Relaxed structures from a DFT study of these cases:
- a Si dangling bond (backed by three Si, a centre of the Pb family) with added NH2 near the interface of SiO2 on Si0.75Ge0.25(110) strained to Si
- a Si dangling bond (backed by three Si, a centre of the Pb family) near the interface of SiO2 on Si0.75Ge0.25(110) strained to Si

They can include metastable forms and reference structures, such as a clean host or a free molecule. Learned potentials proposed many of the starting structures, and made any amorphous part.

A periodic cell (Ge24H7NO73Si128), relaxed in r2SCAN:
233
Lattice="10.8886 0 0 0 11.5491 0 -0.1192 0.8476 31.2664" pbc="T T T"
Si 1.52 4.092 0.54
Si 7.981 6.106 0.643
Si 1.416 0.336 0.69
Si 7.971 2.2 0.667
Si 2.856 6.04 0.682
Si 1.442 7.898 0.675
Si 2.882 2.175 0.78
Si 6.696 4.158 0.831
Si 6.72 8.048 0.843
Si 2.652 9.914 0.751
Si 8.081 9.953 0.815
Si 6.684 0.263 0.855
Si 9.49 2.249 2.501
Si 0.035 4.14 2.464
Si 9.49 6.03 2.485
Si 10.838 0.333 2.555
Ge 0.003 7.954 2.595
Si 9.529 9.928 2.639
Si 5.333 0.264 2.748
Si 4.017 6.061 2.715
Si 3.967 9.923 2.7
Si 4.038 2.201 2.786
Ge 5.402 4.141 2.802
Ge 5.376 8.014 2.778
Si 8.134 2.217 4.483
Si 1.286 4.176 4.499
Si 8.182 6.054 4.503
Si 1.226 0.289 4.556
Si 6.765 0.303 4.596
Ge 2.609 2.214 4.648
Si 2.665 6.062 4.613
Si 1.292 7.954 4.623
Ge 2.628 9.918 4.645
Ge 8.162 9.914 4.606
Si 6.831 4.147 4.67
Si 6.804 7.957 4.663
Si 10.837 0.259 6.519
Ge 9.451 2.183 6.487
Ge 10.855 4.163 6.495
Si 4.067 6.058 6.516
Si 9.483 6.1 6.47
Si 5.446 0.27 6.55
Ge 4.063 2.218 6.597
Si 5.449 4.158 6.566
Si 5.42 7.984 6.569
Si 10.848 7.993 6.556
Si 4.068 9.912 6.566
Si 9.496 9.903 6.58
Ge 8.111 6.073 8.428
Ge 1.329 0.278 8.479
Si 6.777 0.276 8.484
Si 2.687 2.231 8.536
Si 8.112 2.201 8.473
Si 1.32 4.117 8.481
Si 6.761 4.113 8.498
Ge 2.7 6.062 8.479
Si 1.322 8.008 8.483
Si 6.737 8.018 8.522
Si 2.724 9.886 8.504
Si 8.133 9.91 8.499
Si 9.475 2.197 10.398
Si -0.026 4.095 10.411
Si 4.063 6.095 10.432
Ge 9.53 6.072 10.403
Si 0.003 8.029 10.437
Si 9.5 9.91 10.417
Ge 5.393 11.825 10.442
Si 10.841 11.829 10.444
Si 3.999 2.211 10.469
Ge 5.404 4.134 10.463
Si 5.417 7.997 10.477
Si 4.023 9.873 10.472
Si 8.121 2.2 12.326
Si 2.667 2.196 12.399
Si 1.307 4.11 12.351
Si 6.771 4.103 12.416
Ge 2.665 6.073 12.354
Ge 8.124 6.062 12.39
Si 1.296 8.028 12.412
Si 6.733 8.001 12.434
Si 2.695 9.909 12.421
Ge 8.15 9.908 12.389
Si 1.332 11.815 12.364
Si 6.763 11.843 12.401
Si 4.046 2.179 14.308
Ge 9.509 2.224 14.258
Si 5.414 4.08 14.335
Si -0.003 4.159 14.297
Ge 4.09 6.074 14.331
Si 9.518 6.071 14.315
Si 5.408 11.833 14.324
Si -0.038 7.988 14.36
Si 5.415 8.042 14.393
Si 4.02 9.928 14.392
Si 9.476 9.874 14.376
Ge 0.006 11.789 14.354
Si 1.448 4.106 16.151
Ge 8.065 6.062 16.205
Si 2.769 2.174 16.268
Ge 8.189 2.2 16.276
Si 6.727 4.098 16.273
Si 2.72 6.042 16.263
Si 8.072 9.917 16.263
Si 6.745 11.834 16.257
Si 1.345 11.855 16.343
Ge 1.298 7.979 16.368
Si 6.683 8.029 16.385
Si 2.704 9.929 16.384
Si 0.173 4.201 18.062
Si 9.504 5.947 18.061
Si 4.103 2.186 18.222
Si 9.655 2.33 18.184
Si 5.43 4.117 18.244
Si 4.026 6.002 18.201
Si 9.407 9.973 18.171
Si 5.446 11.804 18.218
Si 10.66 7.977 18.258
Si -0.041 11.817 18.27
Si 5.288 7.953 18.364
Si 3.997 9.98 18.388
H 3.178 2.172 19.396
O 8.619 2.758 19.397
O 8.597 5.51 19.374
O 1.031 4.349 19.478
O 3.078 6.02 19.548
O 6.436 11.744 19.538
O 6.377 4.117 19.603
O 8.522 10.106 19.562
O 0.845 11.587 19.641
O 6.115 7.678 19.788
O 3.121 10.28 19.767
Si 7.956 4.134 19.948
Si 1.9 5.348 20.417
Si 0.273 7.928 20.541
Si 7.426 10.869 20.464
Si 1.768 10.653 20.594
O 1 6.547 21.022
O 1.076 9.256 21.017
H 9.838 7.966 21.193
Si 6.117 8.195 21.316
O 6.649 9.724 21.305
O 8.256 4.13 21.51
O 8.096 11.899 21.513
O 2.517 4.498 21.63
O 4.629 8.222 21.974
O 1.969 11.47 21.964
O 6.99 7.22 22.294
O 3.117 2.105 22.609
O 4.968 3.988 22.556
Si 3.371 3.699 22.714
Si 7.713 0.841 23.006
O 6.622 2.023 23.003
Si 8.725 4.604 22.96
O 9.188 6.164 23.02
Si 2.098 0.984 23.174
O 9.971 3.722 23.46
Si 8.105 7.281 23.488
O 0.724 1.699 23.65
Si 6.086 3.42 23.598
Si 4.444 8.341 23.58
O 8.419 8.876 23.658
O 9.047 1.274 23.78
O 7.37 4.38 23.846
O 7.019 11.174 23.781
O 3.201 9.28 23.955
Si 10.221 2.294 24.187
O 2.934 4.112 24.226
O 4.116 6.863 24.179
O 5.817 8.933 24.225
Si 7.225 9.72 24.404
O 2.69 11.77 24.481
H 0.369 9.202 24.846
O 0.789 10.064 24.844
O 5.314 3.262 25.026
Si 2.39 10.252 24.969
O 7.838 6.861 25.053
Si 3.87 3.817 25.523
Si 3.633 6.704 25.722
O 10.13 2.539 25.794
O 2.039 7.005 25.863
O 7.58 9.931 25.968
O 10.318 7.163 26.104
O 9.089 4.897 26.348
O 4.008 5.24 26.293
Si 8.834 6.494 26.283
H 6.656 0.722 26.464
O 3.163 2.72 26.451
O 4.449 7.837 26.525
O 2.885 9.98 26.496
Si 0.825 7.05 26.929
Si 9.479 3.449 26.964
Si 6.768 10.911 26.989
O 5.312 10.283 27.217
Si 4.109 9.238 27.253
O 8.148 2.813 27.649
O 8.176 7.084 27.635
O 1.423 1.309 27.851
Si 2.683 2.314 27.927
O 0.906 5.761 27.872
O 0.992 8.312 27.911
O 10.511 3.585 28.209
O 7.482 10.925 28.438
O 9.873 12.06 28.555
O 3.885 1.576 28.711
O 2.21 3.646 28.729
O 9.664 9.455 28.714
Si 0.82 4.472 28.821
O 3.879 8.799 28.801
Si 7.507 3.395 29.024
O 7.574 4.992 28.973
Si 7.495 6.586 29.006
Si 0.538 12.149 28.995
O 5.944 3.029 29.108
O 5.948 7.082 29.078
Si 0.33 9.189 29.076
O 1.089 10.624 29.139
Si 8.93 10.85 29.097
Si 4.797 7.938 29.833
H 3.08 10.797 29.759
Si 4.863 2.11 29.883
O 8.34 2.901 30.34
O 8.344 7.079 30.309
O 0.637 1.337 30.433
O 0.564 4.883 30.365
O 0.454 8.526 30.542
H 4.469 10.695 30.631
N 3.518 11.025 30.638
O 5.746 1.01 30.679
O 3.807 6.976 30.676
O 8.86 10.931 30.705
O 5.57 8.98 30.808
O 3.984 2.969 30.931
H 5.6 5.025 30.981

A periodic cell (Ge24H7NO73Si128), relaxed in r2SCAN:
233
Lattice="10.8886 0 0 0 11.5491 0 -0.1192 0.8476 31.2664" pbc="T T T"
O 7.036 10.734 0.144
Si 6.257 0.538 0.617
Si 7.919 2.173 0.647
Si 1.427 4.138 0.58
Si 1.505 7.937 0.599
Si 8.175 9.686 0.643
Si 1.476 0.365 0.662
Si 2.842 6.032 0.681
Si 8.002 6.01 0.653
Si 2.744 9.952 0.733
Si 2.83 2.29 0.815
Si 6.692 4.129 0.845
Si 6.727 7.889 0.878
Si 10.862 0.34 2.517
Si 9.458 2.226 2.473
Si 10.867 4.144 2.49
Si 9.497 6.055 2.488
Ge 0.009 7.998 2.515
Si 9.504 9.97 2.563
Si 5.272 0.309 2.711
Si 4.009 6.066 2.711
Si 3.964 9.93 2.729
Si 3.987 2.239 2.818
Ge 5.39 4.149 2.81
Ge 5.374 8.015 2.797
Si 1.214 0.292 4.549
Si 6.743 0.316 4.545
Si 8.127 2.215 4.469
Si 1.255 4.184 4.509
Si 8.179 6.072 4.5
Si 2.64 6.07 4.597
Si 1.267 7.967 4.583
Ge 8.155 9.931 4.556
Ge 2.575 2.23 4.679
Si 6.836 4.156 4.662
Si 6.803 7.97 4.672
Ge 2.616 9.918 4.659
Si 5.439 0.275 6.521
Si 10.825 0.264 6.511
Ge 9.44 2.187 6.479
Ge 10.836 4.173 6.506
Si 4.054 6.066 6.5
Si 9.471 6.112 6.472
Si 10.836 8.004 6.531
Si 9.479 9.913 6.549
Ge 4.059 2.225 6.6
Si 5.445 4.168 6.555
Si 5.412 7.992 6.571
Si 4.06 9.919 6.572
Ge 8.101 6.08 8.429
Ge 1.322 0.283 8.472
Si 6.768 0.281 8.464
Si 2.683 2.235 8.538
Si 8.102 2.206 8.466
Si 1.314 4.122 8.483
Si 6.752 4.12 8.492
Ge 2.693 6.069 8.471
Si 1.313 8.016 8.464
Si 6.727 8.023 8.524
Si 2.717 9.892 8.508
Si 8.126 9.915 8.48
Si 10.836 0.284 10.44
Si 9.469 2.2 10.392
Si -0.029 4.098 10.414
Si 4.057 6.099 10.428
Ge 9.527 6.075 10.401
Si 0 8.033 10.425
Si 9.494 9.913 10.402
Ge 5.39 11.827 10.432
Si 3.995 2.213 10.47
Ge 5.398 4.138 10.46
Si 5.411 8 10.48
Si 4.018 9.876 10.473
Si 8.119 2.202 12.323
Si 2.667 2.196 12.402
Si 1.305 4.11 12.357
Si 6.768 4.104 12.415
Ge 2.663 6.074 12.355
Ge 8.123 6.062 12.39
Si 1.294 8.03 12.403
Si 6.731 8.001 12.436
Si 2.695 9.91 12.423
Ge 8.149 9.908 12.38
Si 1.329 11.815 12.362
Si 6.762 11.843 12.394
Si 4.047 2.177 14.311
Ge 9.509 2.223 14.256
Si 5.416 4.079 14.338
Si 0 4.157 14.307
Ge 4.089 6.072 14.336
Si 9.521 6.069 14.314
Si 5.411 11.831 14.323
Si -0.037 7.987 14.355
Si 5.417 8.038 14.399
Si 4.023 9.926 14.394
Si 9.476 9.871 14.37
Ge 0.006 11.788 14.354
Si 1.45 4.1 16.169
Ge 8.076 6.055 16.21
Si 2.773 2.169 16.273
Ge 8.196 2.196 16.278
Si 6.734 4.094 16.276
Si 2.722 6.036 16.273
Si 8.075 9.91 16.26
Si 6.75 11.829 16.259
Si 1.345 11.851 16.344
Ge 1.302 7.975 16.364
Si 6.687 8.02 16.393
Si 2.707 9.926 16.384
Si 0.192 4.19 18.095
Si 9.518 5.936 18.068
Si 4.111 2.178 18.226
Si 9.662 2.324 18.191
Si 5.438 4.109 18.249
Si 4.028 5.99 18.216
Si 9.411 9.962 18.168
Si 5.454 11.796 18.223
Si 10.668 7.97 18.257
Si -0.04 11.809 18.273
Si 5.288 7.943 18.375
Si 4.002 9.973 18.389
H 3.186 2.166 19.4
O 8.615 2.75 19.394
O 8.594 5.505 19.371
O 1.05 4.329 19.516
O 6.443 11.732 19.544
O 6.379 4.111 19.613
O 3.099 5.989 19.576
O 8.518 10.08 19.554
O 0.85 11.58 19.642
O 6.105 7.67 19.803
O 3.124 10.27 19.767
Si 7.959 4.128 19.949
Si 1.916 5.337 20.454
Si 0.277 7.921 20.541
Si 7.434 10.85 20.465
Si 1.772 10.645 20.594
O 1.007 6.545 21.027
O 1.076 9.251 21.018
H 9.839 7.957 21.184
Si 6.117 8.187 21.331
O 6.655 9.714 21.315
O 8.281 4.125 21.507
O 8.122 11.869 21.512
O 2.526 4.529 21.704
O 4.634 8.228 22
O 1.977 11.457 21.965
O 6.99 7.208 22.306
O 3.127 2.103 22.568
O 4.988 3.983 22.589
Si 3.392 3.688 22.752
Si 7.744 0.827 23.001
O 6.658 2.014 22.973
Si 8.755 4.597 22.957
O 9.205 6.161 23.016
Si 2.126 0.982 23.162
O 10.006 3.72 23.453
Si 8.118 7.273 23.489
Si 6.127 3.398 23.6
Si 4.459 8.334 23.608
O 8.428 8.869 23.648
O 0.757 1.693 23.662
O 9.081 1.27 23.764
O 7.406 4.364 23.847
O 7.052 11.176 23.802
O 3.205 9.255 24
Si 10.25 2.291 24.184
O 4.157 6.844 24.192
O 2.984 4.017 24.297
O 5.827 8.94 24.251
Si 7.247 9.714 24.411
O 2.756 11.783 24.46
H 0.394 9.273 24.932
O 0.837 10.124 24.911
O 5.391 3.205 25.039
Si 2.443 10.284 24.996
O 7.858 6.856 25.056
Si 3.963 3.76 25.576
Si 3.653 6.644 25.722
O 10.142 2.536 25.79
O 2.038 6.819 25.816
O 7.628 9.894 25.971
O 10.327 7.183 26.118
O 9.108 4.893 26.347
O 4.112 5.206 26.298
Si 8.849 6.491 26.291
O 2.975 10.057 26.516
O 3.338 2.682 26.581
O 4.379 7.811 26.559
H 6.728 12.204 26.61
Si 0.856 7.018 26.898
Si 9.482 3.439 26.961
Si 6.841 10.818 27.059
Si 4.12 9.222 27.297
O 5.392 10.184 27.296
O 8.155 2.782 27.636
O 8.168 7.053 27.643
O 1.213 8.318 27.784
O 1.453 1.356 27.85
O 0.809 5.811 27.942
Si 2.717 2.351 28.024
O 10.497 3.574 28.218
O 9.877 9.374 28.515
O 7.595 10.741 28.49
O 9.928 11.983 28.582
O 2.187 3.72 28.715
Si 0.775 4.491 28.847
O 7.513 4.939 28.945
O 3.878 8.796 28.85
O 3.803 1.621 28.977
Si 7.509 3.339 29.02
Si 7.47 6.533 28.998
Si 0.533 9.174 28.959
Si 0.602 12.135 28.979
O 5.966 2.886 29.137
O 5.923 7.034 29.053
O 1.235 10.636 29.095
Si 9.082 10.675 29.056
Si 4.772 7.859 29.837
H 3.49 11.164 29.853
Si 4.834 2.22 30.114
O 8.364 2.891 30.339
O 8.319 7.015 30.306
O 0.68 1.328 30.415
O 0.497 4.873 30.395
O 0.619 8.494 30.419
O 3.76 6.885 30.642
O 9.127 10.543 30.673
H 4.632 10.47 30.795
N 3.84 11.101 30.799
O 3.9 3.283 30.934
O 5.546 8.841 30.869
H 5.626 5.057 30.976

A periodic cell (Ge24H7NO73Si128), relaxed in HSE06:
233
Lattice="10.8886 0 0 0 11.5491 0 -0.1192 0.8476 31.2664" pbc="T T T"
Si 1.525 4.086 0.552
Si 1.426 0.329 0.712
Si 7.974 2.2 0.69
Si 2.859 6.039 0.69
Si 7.983 6.1 0.655
Si 1.448 7.896 0.692
Si 2.887 2.171 0.799
Si 2.66 9.908 0.777
Si 8.075 9.951 0.827
Si 6.685 0.265 0.878
Si 6.698 4.156 0.852
Si 6.722 8.042 0.857
Si 9.496 2.247 2.517
Si 0.038 4.138 2.473
Si 9.492 6.023 2.495
Si 10.841 0.33 2.568
Ge 0.004 7.949 2.607
Si 9.533 9.926 2.644
Si 4.019 6.056 2.724
Si 3.975 9.921 2.72
Si 5.337 0.262 2.769
Si 4.045 2.197 2.801
Ge 5.405 4.139 2.822
Ge 5.379 8.008 2.794
Si 8.139 2.214 4.492
Si 1.289 4.176 4.505
Si 8.189 6.05 4.51
Si 1.227 0.285 4.566
Si 6.771 0.301 4.61
Si 2.669 6.059 4.62
Si 1.296 7.949 4.634
Ge 8.167 9.911 4.612
Ge 2.61 2.211 4.658
Si 6.84 4.145 4.684
Si 6.811 7.952 4.674
Ge 2.631 9.915 4.66
Si 10.841 0.253 6.526
Ge 9.456 2.179 6.494
Ge 10.86 4.161 6.501
Si 4.075 6.054 6.518
Si 9.489 6.1 6.473
Si 5.453 0.266 6.559
Ge 4.07 2.215 6.603
Si 5.457 4.156 6.573
Si 5.426 7.98 6.576
Si 10.853 7.99 6.563
Si 4.078 9.908 6.576
Si 9.503 9.898 6.586
Ge 8.115 6.071 8.428
Ge 1.337 0.274 8.482
Si 6.786 0.273 8.488
Si 2.693 2.228 8.54
Si 8.117 2.197 8.477
Si 1.327 4.114 8.485
Si 6.768 4.109 8.501
Ge 2.706 6.06 8.48
Si 1.329 8.007 8.485
Si 6.742 8.016 8.526
Si 2.732 9.881 8.509
Si 8.139 9.906 8.501
Si 9.482 2.193 10.397
Si -0.019 4.09 10.41
Si 4.071 6.094 10.431
Ge 9.54 6.069 10.4
Si 0.011 8.03 10.436
Si 9.506 9.907 10.414
Ge 5.398 11.82 10.443
Si 10.846 11.826 10.443
Si 4.004 2.208 10.469
Ge 5.408 4.131 10.463
Si 5.424 7.994 10.479
Si 4.029 9.867 10.473
Si 8.127 2.197 12.32
Si 1.314 4.105 12.347
Si 2.671 2.191 12.394
Si 6.778 4.098 12.412
Ge 2.669 6.072 12.351
Ge 8.13 6.059 12.385
Si 1.302 8.029 12.407
Si 6.739 7.998 12.433
Si 2.702 9.905 12.418
Ge 8.156 9.904 12.386
Si 1.34 11.809 12.357
Si 6.77 11.84 12.399
Ge 9.519 2.22 14.248
Si 4.052 2.173 14.296
Si 5.418 4.074 14.323
Si 0.007 4.157 14.29
Ge 4.098 6.071 14.325
Si 9.529 6.068 14.306
Ge 0.014 11.782 14.346
Si 5.413 11.829 14.317
Si -0.031 7.985 14.352
Si 5.422 8.041 14.389
Si 4.027 9.925 14.385
Si 9.482 9.867 14.372
Si 1.46 4.1 16.14
Ge 8.069 6.06 16.189
Si 6.751 11.828 16.246
Si 2.779 2.169 16.253
Ge 8.197 2.195 16.264
Si 6.737 4.092 16.251
Si 2.727 6.038 16.258
Si 8.075 9.912 16.255
Si 1.357 11.851 16.329
Ge 1.303 7.974 16.36
Si 6.686 8.026 16.382
Si 2.709 9.925 16.372
Si 0.185 4.198 18.048
Si 9.511 5.939 18.042
Si 4.118 2.18 18.199
Si 9.669 2.327 18.166
Si 5.447 4.106 18.218
Si 4.039 5.987 18.192
Si 10.655 7.974 18.243
Si 9.412 9.976 18.159
Si -0.03 11.815 18.25
Si 5.452 11.795 18.204
Si 5.285 7.947 18.36
Si 3.998 9.978 18.376
H 3.196 2.175 19.372
O 8.644 2.75 19.384
O 8.608 5.495 19.352
O 1.039 4.346 19.463
O 3.106 5.978 19.543
O 6.433 11.727 19.525
O 6.396 4.098 19.57
O 8.536 10.124 19.55
O 0.853 11.59 19.62
O 3.123 10.289 19.75
O 6.104 7.679 19.785
Si 7.969 4.121 19.926
Si 1.911 5.336 20.406
Si 0.283 7.923 20.52
Si 7.43 10.866 20.454
Si 1.769 10.655 20.574
O 1.024 6.551 20.99
O 1.081 9.255 20.98
H 9.858 7.952 21.188
Si 6.126 8.191 21.313
O 6.666 9.713 21.289
O 8.258 4.122 21.488
O 8.083 11.899 21.508
O 2.501 4.494 21.636
O 4.646 8.222 21.982
O 1.947 11.462 21.952
O 7 7.218 22.289
O 4.946 3.955 22.55
O 3.076 2.096 22.592
Si 3.349 3.682 22.712
Si 8.709 4.588 22.944
Si 7.7 0.824 23.004
O 6.61 2.004 23.012
O 9.18 6.144 23.012
Si 2.069 0.971 23.163
O 9.941 3.699 23.456
Si 8.109 7.267 23.488
O 0.695 1.679 23.648
Si 6.07 3.403 23.59
Si 4.459 8.336 23.586
O 8.43 8.858 23.658
O 9.027 1.253 23.788
O 7.346 4.374 23.814
O 7.012 11.148 23.766
O 3.233 9.295 23.958
Si 10.197 2.278 24.189
O 2.926 4.085 24.228
O 4.099 6.867 24.182
O 5.838 8.902 24.233
Si 7.238 9.703 24.4
O 2.673 11.768 24.468
H 0.41 9.164 24.834
O 0.811 10.032 24.845
O 5.31 3.256 25.022
Si 2.406 10.25 24.967
O 7.853 6.847 25.053
Si 3.868 3.806 25.522
Si 3.623 6.698 25.723
O 10.109 2.532 25.794
O 2.031 6.993 25.877
O 7.602 9.932 25.955
O 10.317 7.142 26.131
O 4.004 5.233 26.279
Si 8.831 6.48 26.294
O 9.075 4.885 26.357
O 3.176 2.714 26.466
O 4.438 7.825 26.53
O 2.911 9.987 26.492
H 6.664 12.263 26.454
Si 0.826 7.045 26.95
Si 9.477 3.443 26.973
Si 6.787 10.904 26.977
Si 4.126 9.234 27.25
O 5.339 10.262 27.201
O 8.166 7.067 27.642
O 8.159 2.808 27.678
O 1.436 1.307 27.878
Si 2.693 2.313 27.941
O 0.918 5.77 27.906
O 0.992 8.313 27.92
O 10.525 3.592 28.2
O 7.505 10.923 28.421
O 9.889 12.052 28.579
O 3.893 1.583 28.731
O 2.216 3.647 28.73
O 9.675 9.453 28.739
Si 0.829 4.469 28.831
O 3.906 8.806 28.801
Si 7.513 3.391 29.049
O 7.568 4.986 28.991
Si 7.492 6.576 29.019
Si 0.553 12.141 29.017
O 5.955 3.02 29.135
O 5.95 7.074 29.095
Si 0.34 9.188 29.091
Si 8.938 10.847 29.107
O 1.103 10.618 29.151
Si 4.803 7.938 29.842
H 3.083 10.779 29.79
Si 4.866 2.111 29.906
O 8.34 7.066 30.322
O 8.344 2.91 30.367
O 0.575 4.862 30.378
O 0.65 1.317 30.457
O 0.471 8.529 30.555
O 5.738 1.014 30.711
O 3.802 6.987 30.682
H 4.472 10.68 30.66
O 8.835 10.929 30.709
N 3.522 11.009 30.665
O 5.578 8.97 30.822
O 3.982 2.97 30.947
H 5.601 5.02 31.004
